First-principles data

We ran PBEsol on Si: silicon with 2 Al and 1 P added, and 4 Si removed, in charge state −2, structure 8995c6 and found that its energy referenced to the starting point is -0.15 eV.